DFT results

wurtzite GaN, Mg(Ga)-Mg(Ga), minimum-energy configuration at every charge state by DD-r2SCAN (remark: not checked against measurements) → V_rel (q = -1, E_F = VBM) 6.8 Å³, relaxation volume of the defect with charge -1, electron chemical potential at the CBM 0.8 Å³, dE_f/dε_∥ ((001) biaxial strain, tension positive, charge state -1, E_F = E_VBM) -165 meV/%, strain derivative of the defect formation energy for uniaxial stress along [100] (tensile strain positive), charge state -1, E_F at the VBM, minimum over defect orientations -59 meV/%, strain coefficient of the formation energy (tension positive) for uniaxial loading along [100] with free lateral relaxation, most positive over orientations, charge -1, Fermi level at E_V -53 meV/%
θ-Al2O3 in C2/m, S(i) center, most stable configuration on the diffusion path by DFT (r2SCAN) (remark: not checked against measurements) → V_rel (q = -2, E_F = VBM) 18.6 Å³, relaxation volume of the defect with charge -2, electron chemical potential at the CBM 4.2 Å³
baddeleyite-type HfO2, Ta(Hf)-C(O), minimum-energy configuration at every charge state by DD-r2SCAN (remark: not checked against measurements) → V_rel (q = -1, E_F = VBM) 3.6 Å³, relaxation volume of the defect with charge -1, electron chemical potential at the CBM 2.4 Å³, dE_f/dε_∥ ((001) biaxial strain, tension positive, charge state -1, E_F = E_VBM) -17 meV/%, ∂E_form/∂ε for [100] uniaxial loading with free lateral relaxation, tensile strain positive, charge -1, Fermi energy at the VBM -60 meV/%
4H-SiC in P63mc, C on Si's site next to N on C's site, in its lowest form at each charge by hybrid DFT (HSE06) (remark: not checked against measurements) → V_rel (q = -1, E_F = VBM) -7.1 Å³, relaxation volume of the defect with charge -1, electron chemical potential at the CBM -7.5 Å³, dE_f/dε_∥ ((001) biaxial strain, tension positive, charge state -1, E_F = E_VBM) 139 meV/%, strain derivative of the defect formation energy for uniaxial stress along [100] (tensile strain positive), charge state -1, E_F at the VBM, minimum over defect orientations -9 meV/%, strain coefficient of the formation energy (tension positive) for uniaxial loading along [100] with free lateral relaxation, most positive over orientations, charge -1, Fermi level at E_V 183 meV/%